Simulation summary

Crystal & Space group & Case & Functional & Calculated E$_g$ [eV] & expt. \\
\hline
Hf5Te8 & C2/m & - & PBEsol & 0.00 & - \\
YAuSi & Pnma & - & r2SCAN & 0.00 & - \\
rhombohedral CsSrBr$_3$ & #148 & - & sX-LDA & 5.14 & - \\
monoclinic BaCF (0 1 0) & #12 & film thickness 8.7 Å & HSE06 & 4.14 & - \\
RhSn2 & Fm-3m & (111) surface, 10.9 Å film & HSE06 & 0.00 & bulk RhSn2 (C16, I4/mcm): band gap 0 eV (a metal, no gap) \\
orthorhombic Zr$_5$Ta$_3$Rh & #44 & - & PBEsol & 0.00 & - \\
tetragonal InP (1 0 0) & #136 & film thickness 14.3 Å & HSE06 & 1.76 & InP (F-43m): band gap 1.3 eV (p-type) \\
triclinic CaTi$_2$O$_5$ & #2 & - & M08-HX & 7.84 & - \\
monoclinic Ba$_4$TeI$_4$ & #12 & - & HISS+SOC & 0.00 & - \\
monoclinic CaScAuTe$_3$ (0 0 1) & #11 & film thickness 9.6 Å & HISS & 1.29 & - \\
tetragonal Mg$_2$SeS & #115 & - & HSE06 & 3.84 & - \\
tetragonal NbWO$_4$ (1 1 0) & #109 & film thickness 4.9 Å & HISS & 0.00 & - \\
rhombohedral NiAgF$_2$ & #166 & - & HSE06 & 0.00 & - \\
cubic Nb$_4$InTe$_4$Se$_4$ (0 0 1) & #216 & film thickness 11.0 Å & HSE06 & 0.00 & - \\
hexagonal LuPtP (11$\bar{2}$0) & #187 & film thickness 10.1 Å & HSE06 & 0.00 & - \\
tetragonal LiMn$_2$Rh$_3$ & #123 & - & PBEsol+DMFT & 0.00 & - \\
orthorhombic Y$_2$Pt & #62 & - & PBEsol & 0.00 & - \\
Sc5SiSe4 & - & (100) film, about 9 Å thick ({310} on the underlying cubic axes), with S for the outermost Se & HSE12s & 0.00 & - \\
monoclinic CsZnBr$_3$ & #12 & - & WC & 3.71 & - \\
orthorhombic ZrF$_4$ & #68 & - & r2SCAN+D3(BJ) & 6.27 & - \\
CoNi2 & - & (001) film, about 10 Å thick, with Si for the outermost Ni & HSE03 & 0.00 & - \\
tetragonal La$_3$PtTe$_2$ (1 0 0) & #139 & film thickness 8.9 Å & HSE06 & 0.00 & - \\
orthorhombic SrO$_2$ & #62 & - & r2SCAN & 2.95 & - \\
monoclinic Y$_2$Nb$_2$C$_3$ & #12 & - & HISS+SOC & 0.00 & - \\